DFT results

crystal; symmetry; system; method; remark; result; experimental value
AsGa2P; P3m1; ordered P3m1 structure with 17% unlike-atom pairs; LDA; -; formation energy from the elements -0.4 eV atom⁻¹; -
PbSnSe2; R-3m; -; r2SCAN; -; volume per atom 28 Å³/atom; -
Pb3S4Zn; R-3m; at 0.5 GPa; PBE+D3; -; calculated direct gap E_g,dir 0.447 eV; -
In2N5Sc3; I4/mmm; -; PW91; -; m_h* (harmonic average over directions) 0.490 m₀; -
Mn6NiAlC2; P4/mmm; -; PBE; doubtful: it includes the strain energy of another functional's geometry; formation energy from the elements -0.1 eV atom⁻¹; -
zinc-blende ZnS; -; -; PBEsol; -; m_h* (harmonic average over directions) 0.354 m₀; hole mass = 0.59 m_e (zincblende, 300 K)
L12 PtFe3; Pm-3m; -; PET-OMat-S (machine-learned potential); -; formation energy from the elements -0.1 eV atom⁻¹; -
KLiS2; P3m1; -; PET-OMat-S (machine-learned potential); -; formation energy from the elements -0.8 eV atom⁻¹; -
Sb2SnTe4; R-3m; -; HSE06; -; calculated electronic band gap 0.3 eV; -
Fe3Mn; R-3m; +1% biaxial strain parallel to (11-20); PBEsol; -; "density of states N(E) averaged over approximately E_F ± 0.2 eV 1.183 states/eV per atom; avg. Fermi velocity v_F 2.654 10⁵ m/s; spin polarization ratio near the Fermi energy 51.98 %; largest single-site spin moment (m_max) 2.066 μB; mean in-plane stress (negative in compression) 4.265 GPa"; -
titanium carbide (TiC); P3m1; -; rVV10; -; "calculated density 4.344 g/cm^3; mean nearest-neighbor separation 1.918 Å; unit-cell edge length a 2.922 Å; lattice parameter c 9.290 Å; average first-shell bond length around the Ti site 2.043 Å"; TiC (cubic, Fm-3m): density = 4.9 g/cm³
AlB3N4; Pmm2; -; SevenNet-0 (machine-learned potential); doubtful: it includes the strain energy of another functional's geometry; formation energy from the elements -0.9 eV atom⁻¹; -
Mn; Im-3m; -; PBE; not the ground state; "elastic modulus C12 247.0 GPa; elastic modulus C44 146.3 GPa; largest single-site spin moment (m_max) 0.793 μB"; Mn (α-Mn, I-43m): ordered moment = 1.78 μB (for Mn, second of four inequivalent moments)
C15 CaAl2; Fd-3m; at 0.5 GPa; r2SCAN; -; density of states N(E) averaged over approximately E_F ± 0.2 eV 0.424 states/eV per atom; -
Co2GeSi; Pmn2_1; -; LDA; doubtful; density of states N(E) averaged over approximately E_F ± 0.2 eV 0.710 states/eV per atom; -
N8Pb3Si3; R3; -; TPSS; -; calculated direct gap E_g,dir 0.438 eV; -